Simulation summary

* potassium barium silicide (K<sub>3</sub>BaSi<sub>8</sub>) in #191: r2SCAN, for the best-conducting or the mean polarisation energy of the lowest-lying plasmon mode for the most conducting or the mean polarization 2.01 eV
* calcium aluminum zirconium nitride (Ca<sub>2</sub>Al<sub>3</sub>Zr<sub>14</sub>N<sub>19</sub>) in #156: r2SCAN, for the best-conducting or the mean polarisation energy of the lowest-lying plasmon mode for the most conducting or the mean polarization 2.62 eV
* lithium platinum aluminum oxide (Li<sub>2</sub>PtAl<sub>3</sub>O<sub>6</sub>) in #166: r2SCAN, for the best-conducting or the mean polarisation (remark: above a zero of ε1 at 1.86 eV that is too damped to count) energy of the lowest-lying plasmon mode for the most conducting or the mean polarization 4.07 eV
* barium yttrium telluride (BaY<sub>3</sub>Te<sub>4</sub>) in #186: r2SCAN, for the best-conducting or the mean polarisation (remark: above a zero of ε1 at 1.99 eV that is too damped to count) energy of the lowest-lying plasmon mode for the most conducting or the mean polarization 14.13 eV
* yttrium tungsten carbide (YWC<sub>2</sub>) in #62: r2SCAN, for the best-conducting or the mean polarisation (remark: above a zero of ε1 at 1.23 eV that is too damped to count) energy of the lowest-lying plasmon mode for the most conducting or the mean polarization 18.72 eV
* LaSb<sub>2</sub>O in #31: r2SCAN, for the best-conducting or the mean polarisation (remark: above a zero of ε1 at 0.19 eV that is too damped to count) energy of the lowest-lying plasmon mode for the most conducting or the mean polarization 13.60 eV
* Cs3AuBr in Ama2: r2SCAN, for the best-conducting or the mean polarisation energy of the lowest-lying plasmon mode for the most conducting or the mean polarization 1.25 eV
* magnesium palladium silicide (Mg<sub>5</sub>PdSi) in #123: r2SCAN, for the best-conducting or the mean polarisation (remark: above a zero of ε1 at 1.57 eV that is too damped to count) energy of the lowest-lying plasmon mode for the most conducting or the mean polarization 13.28 eV
* yttrium zirconium nitride (Y<sub>2</sub>ZrN<sub>3</sub>) in #12: r2SCAN, for the best-conducting or the mean polarisation energy of the lowest-lying plasmon mode for the most conducting or the mean polarization 2.01 eV
* niobium nitride (Nb<sub>3</sub>N<sub>4</sub>) in #221: r2SCAN, for the best-conducting or the mean polarisation energy of the lowest-lying plasmon mode for the most conducting or the mean polarization 1.69 eV
* calcium yttrium sulfide (CaY<sub>2</sub>S<sub>3</sub>) in #164: r2SCAN, for the best-conducting or the mean polarisation energy of the lowest-lying plasmon mode for the most conducting or the mean polarization 2.56 eV
* scandium titanium nitride (ScTiN<sub>2</sub>) in #166: r2SCAN, for the best-conducting or the mean polarisation energy of the lowest-lying plasmon mode for the most conducting or the mean polarization 1.98 eV
* PbSb2 in P4/nmm: r2SCAN+rVV10, for the best-conducting or the mean polarisation energy of the lowest-lying plasmon mode for the most conducting or the mean polarization 5.17 eV
* Sr3NdGe4O12 in P4/mmm: r2SCAN+rVV10, for the best-conducting or the mean polarisation energy of the lowest-lying plasmon mode for the most conducting or the mean polarization 1.70 eV
* Sc17CO6N10 in C2/m: r2SCAN, for the best-conducting or the mean polarisation energy of the lowest-lying plasmon mode for the most conducting or the mean polarization 1.84 eV
* SnSbAs in #129: r2SCAN+rVV10, for the best-conducting or the mean polarisation (remark: above a zero of ε1 at 5.54 eV that is too damped to count) energy of the lowest-lying plasmon mode for the most conducting or the mean polarization 15.90 eV
* Na4Li8Sn3Bi in Pm-3m: r2SCAN, for the best-conducting or the mean polarisation energy of the lowest-lying plasmon mode for the most conducting or the mean polarization 1.77 eV
* InWN2 in P-6m2: r2SCAN, for the best-conducting or the mean polarisation energy of the lowest-lying plasmon mode for the most conducting or the mean polarization 1.88 eV
* K4NbO4 in P-421c, wavelength: 633, thickness: 10: r2SCAN, for the best-conducting or the mean polarisation energy of the lowest-lying plasmon mode for the most conducting or the mean polarization 1.37 eV, photon energy at which the interband ε<sub>2</sub> reaches 1 for the best-conducting or the mean polarization 5.77 eV
* SmAl2C2 in P6_3/mmc: r2SCAN, for the best-conducting or the mean polarisation energy of the lowest-lying plasmon mode for the most conducting or the mean polarization 0.45 eV
* indium oxide (In<sub>3</sub>O<sub>4</sub>) in #227: r2SCAN, for the best-conducting or the mean polarisation energy of the lowest-lying plasmon mode for the most conducting or the mean polarization 2.06 eV
* In3Se4 in P-3m1: r2SCAN+rVV10, for the best-conducting or the mean polarisation (remark: above a zero of ε1 at 1.06 eV that is too damped to count) energy of the lowest-lying plasmon mode for the most conducting or the mean polarization 14.35 eV
* cesium lithium yttrium telluride (CsLiYTe<sub>3</sub>) in #63: r2SCAN, for the best-conducting or the mean polarisation energy of the lowest-lying plasmon mode for the most conducting or the mean polarization 1.62 eV
* intermetallic Pd<sub>3</sub>CuIn<sub>4</sub> in #229: r2SCAN, for the best-conducting or the mean polarisation (remark: above a zero of ε1 at 3.98 eV that is too damped to count) energy of the lowest-lying plasmon mode for the most conducting or the mean polarization 11.70 eV
* La<sub>2</sub>MgNS<sub>2</sub> in #164: r2SCAN+rVV10, for the best-conducting or the mean polarisation (remark: above a zero of ε1 at 1.46 eV that is too damped to count) energy of the lowest-lying plasmon mode for the most conducting or the mean polarization 13.56 eV
* calcium indium antimonide (Ca<sub>2</sub>In<sub>13</sub>Sb) in #123: r2SCAN+rVV10, for the best-conducting or the mean polarisation energy of the lowest-lying plasmon mode for the most conducting or the mean polarization 11.73 eV
* Cu2SCl in I-42d: r2SCAN, for the best-conducting or the mean polarisation energy of the lowest-lying plasmon mode for the most conducting or the mean polarization 1.91 eV
* Ti<sub>3</sub>Si<sub>2</sub>N<sub>6</sub> in #164: r2SCAN, for the best-conducting or the mean polarisation (remark: above a zero of ε1 at 1.79 eV that is too damped to count) energy of the lowest-lying plasmon mode for the most conducting or the mean polarization 12.32 eV
* Ba2TiMoO6 in Fm-3m: r2SCAN, for the best-conducting or the mean polarisation energy of the lowest-lying plasmon mode for the most conducting or the mean polarization 0.80 eV
* tungsten oxide (W<sub>3</sub>O<sub>8</sub>) in #55: r2SCAN, for the best-conducting or the mean polarisation energy of the lowest-lying plasmon mode for the most conducting or the mean polarization 2.17 eV
* potassium strontium tantalum oxide (KSr<sub>3</sub>Ta<sub>4</sub>O<sub>12</sub>) in #204: r2SCAN, for the best-conducting or the mean polarisation energy of the lowest-lying plasmon mode for the most conducting or the mean polarization 2.20 eV
* C<sub>10</sub>H<sub>2</sub>F<sub>3</sub> in #38: r2SCAN, for the best-conducting or the mean polarisation energy of the lowest-lying plasmon mode for the most conducting or the mean polarization 2.20 eV